Computed values

crystal	symmetry	system	theory	remark	result
Bi2HgSn2(001) slab	No. 2	film thickness 23.0 Å	DFT-LDA	doubtful	N(E) within ~0.2 eV of EF 0.495 states/eV per atom
SnRhLa(10-10) slab	No. 189	film thickness 12.8 Å	DFT (PBEsol)	-	N(E) within ~0.2 eV of EF 0.697 states/eV per atom
CuPdSr2As2(11-20) slab	No. 187	film thickness 4.2 Å	r2SCAN meta-GGA	doubtful	N(E) within ~0.2 eV of EF 0.719 states/eV per atom
AlCu2	-	(10-10) slab, roughly 11 Å in thickness, a {211} face of the cubic parent, outermost aluminum substituted with platinum	DFT (PBEsol)	-	N(E) within ~0.2 eV of EF 0.353 states/eV per atom
Co2YSi2	No. 139	-	vdW-DF3-opt2	-	N(E) within ~0.2 eV of EF 0.570 states/eV per atom
W3Ta2(10-11) slab	No. 166	film thickness 15.0 Å	vdW-DF-cx	-	N(E) within ~0.2 eV of EF 0.642 states/eV per atom
Ru4WTi5	No. 123	-	DFT (PBEsol)	-	N(E) within ~0.2 eV of EF 0.488 states/eV per atom; shear modulus (VRH average) 107.1 GPa; E_VRH 277.7 GPa; second-order elastic constant C11 403.6 GPa; second-order elastic constant C12 150.4 GPa; second-order elastic constant C13 134.4 GPa
AlZr6N(11-20) slab	No. 148	film thickness 12.6 Å	r2SCAN meta-GGA	-	N(E) within ~0.2 eV of EF 0.969 states/eV per atom
Pt7Ga2Sn	I4/mmm	(100) surface, 8.1 Å film	DFT (PBEsol)	-	N(E) within ~0.2 eV of EF 0.520 states/eV per atom
Sn2Te3	No. 166	freestanding sheet, thickness of 3 layers	DFT-LDA	doubtful	N(E) within ~0.2 eV of EF 0.528 states/eV per atom
Ni2CoFe2(10-11) slab	No. 166	film thickness 4.3 Å	r2SCAN meta-GGA	-	N(E) within ~0.2 eV of EF 0.625 states/eV per atom; spin polarization near the Fermi level -53.96 %; largest local magnetic moment (spin contribution) 3.130 μB
Ti4SiBi2(101) slab	No. 140	film thickness 4.4 Å	optB88-vdW	-	N(E) within ~0.2 eV of EF 1.410 states/eV per atom
Pt4Fe3Ti2(001) slab	No. 12	film thickness 15.3 Å	r2SCAN meta-GGA	doubtful	N(E) within ~0.2 eV of EF 0.675 states/eV per atom; spin polarization near the Fermi level -20.86 %; largest local magnetic moment (spin contribution) 3.343 μB
Ti2Ni	Cmcm	(110) surface, 8.5 Å film	DFT-LDA	-	N(E) within ~0.2 eV of EF 1.432 states/eV per atom
AlTa(10-10) slab	No. 194	film thickness 12.6 Å	HISS	-	N(E) within ~0.2 eV of EF 0.335 states/eV per atom
Pd2Ti3(110) slab	No. 123	film thickness 6.0 Å	r2SCAN meta-GGA	-	N(E) within ~0.2 eV of EF 0.971 states/eV per atom; spin polarization near the Fermi level 26.32 %; largest local magnetic moment (spin contribution) 1.164 μB
Bi4AuPd2	No. 166	-	HISS	-	N(E) within ~0.2 eV of EF 0.321 states/eV per atom
ZrScN2(11-20) slab	No. 166	film thickness 8.0 Å	HSE06 hybrid DFT	doubtful	N(E) within ~0.2 eV of EF 0.311 states/eV per atom
V5Cr	Cmmm	(100) surface, 4.1 Å film	r2SCAN meta-GGA	-	N(E) within ~0.2 eV of EF 1.483 states/eV per atom
AlSn4	Ccce	(001) surface, 9.9 Å film	DFT-LDA	-	N(E) within ~0.2 eV of EF 0.466 states/eV per atom
SrMgPd	Pnma	(100) surface, 7.5 Å film	mBEEF	-	N(E) within ~0.2 eV of EF 0.419 states/eV per atom
PtSc6Te2(10-10) slab	No. 189	film thickness 6.7 Å	r2SCAN+SOC	-	N(E) within ~0.2 eV of EF 1.163 states/eV per atom
GaMnMoC(11-20) slab	No. 164	film thickness 5.9 Å	r2SCAN+rVV10	-	N(E) within ~0.2 eV of EF 0.559 states/eV per atom; spin polarization near the Fermi level -8.87 %; largest local magnetic moment (spin contribution) 3.121 μB
Hf4O	-	(010) slab, around 14 angstroms thick, outermost hafnium swapped out for titanium	DFT (PBEsol)	doubtful	N(E) within ~0.2 eV of EF 0.868 states/eV per atom; spin polarization near the Fermi level 22.23 %; largest local magnetic moment (spin contribution) 0.735 μB